formula, space group, theory, result
HgSnAs2, "I-42d, tetragonal", r²SCAN+rVV10, calculated density 6.93 g cm⁻³; ΔE vs. competing phases 18 meV per atom; energy of cohesion 2.62 eV atom⁻¹; electronic density of states at the Fermi level N(EF) 0.01 per eV per atom
Sr7Al6HfO18, "R-3, rhombohedral", DFT-r2SCAN, mean atomic volume 14 Å3/atom